DFT results

* HF attack on a Si(CH₂SiH₃)(OH)₂-NHSiH₃ cluster representing SiCN with Si–N bond rupture in aqueous medium, 3 further explicit waters, etchant at 1 mol/L, associative path: LC-ωPBE-D3(BJ)/SMD//B3LYP-D4 (remark: this method missed its lab check; ωB97M-V's Si-N barriers are far below those from measured etch rates) overall free-energy barrier ΔG‡ (25 °C, largest climb from the reactants or any earlier minimum) 53.3 kJ/mol, log10 k (Eyring, per bond, k in s⁻¹, 25 °C, 1 M etchant) 3.5
* aqueous cleavage of the Si-Si bond of Si(OSiH3)3-SiH3 (a cluster model of silicon under its native oxide) by water, 3 further explicit waters, in pure water, an alternative to the lowest path found, associative path: r²SCAN-D4/SMD//B3LYP-D4 (remark: this method missed its lab check) overall free-energy barrier ΔG‡ (25 °C, largest climb from the reactants or any earlier minimum) 110.3 kJ/mol
* cleavage of the Si–C bond in SiF₃-CH₃, a molecular model of low-k organosilicate glass, by aqueous HF, 6 further explicit waters, etchant at 1 mol/L, an alternative to the lowest path found, associative path: PBE0-D3(BJ)/SMD//B3LYP-D4 (remark: this method missed its lab check) overall free-energy barrier ΔG‡ (25 °C, largest climb from the reactants or any earlier minimum) 147.0 kJ/mol
* HF attack on a Ga(OH)F(H₂O)-OGa(OH)₂(H₂O) cluster representing Ga₂O₃ with Ga–O bond rupture in aqueous medium, 3 further explicit waters, etchant at 1 mol/L, a path on which the metal first binds the new group: ωB97M-V/SMD//B3LYP-D4 (remark: this method missed its lab check; the metal has fewer neighbors than in many solids, so may react far more easily than its film; the metal may hold too few waters; ωB97M-V's barriers on metals are below measured ones; forms with a further bridge, which can be much lower, were left out) overall free-energy barrier ΔG‡ (25 °C, largest climb from the reactants or any earlier minimum) 41.3 kJ/mol, log10 k (Eyring, per bond, k in s⁻¹, 25 °C, 1 M etchant) 5.5